First-principles data

At the DFT-r2SCAN level, the orthorhombic ordered CdSe0.5Te0.5(010) surface (Pmn2_1) (8.9 Å slab) shows an average nearest-neighbour interatomic distance of 2.677 Å, a film thickness (nucleus to nucleus) of 7.175 Å and a shortest nearest-neighbor distance of 2.609 Å. At the DFT-r2SCAN level, the (10-11) surface of Pt3Ag2 (R-3m) (7.2 Å film) shows an average nearest-neighbour interatomic distance of 2.708 Å, a film thickness (nucleus to nucleus) of 6.475 Å and a shortest nearest-neighbor distance of 2.659 Å. According to r2SCAN+D3(BJ), a sheet of Pt4SSe4Te3 (Pm) (2 layers) has an average nearest-neighbour interatomic distance of 2.538 Å, a vertical distance between the top and bottom atoms of 18.82 Å and an average interlayer spacing of 10.61 Å. According to DFT-r2SCAN, the orthorhombic LaRhIn2(001) surface (Cmcm) (4.0 Å slab) has an average nearest-neighbour interatomic distance of 2.680 Å, a film thickness (nucleus to nucleus) of 3.028 Å and a shortest nearest-neighbor distance of 2.572 Å. At the DFT-HSE06 level, the tetragonal InAs(001) surface (P4_2/mnm) (4.3 Å slab) shows an average nearest-neighbour interatomic distance of 2.542 Å, a film thickness (nucleus to nucleus) of 2.713 Å and a shortest nearest-neighbor distance of 2.542 Å. According to DFT-r2SCAN, the tetragonal RhCoP(100) surface (P4/nmm) (3.5 Å slab) has an average nearest-neighbour interatomic distance of 2.204 Å, a film thickness (nucleus to nucleus) of 1.856 Å and a shortest nearest-neighbor distance of 2.173 Å. At the DFT-r2SCAN level, the orthorhombic Ag6ZnSn2(110) surface (Immm) (5.7 Å slab) shows an average nearest-neighbour interatomic distance of 2.712 Å, a film thickness (nucleus to nucleus) of 3.215 Å and a shortest nearest-neighbor distance of 2.644 Å. At the DFT-r2SCAN level, the (311) surface of fcc Ir (Fm-3m) (10.4 Å film) shows an average nearest-neighbour interatomic distance of 2.632 Å, a film thickness (nucleus to nucleus) of 8.930 Å and a shortest nearest-neighbor distance of 2.602 Å.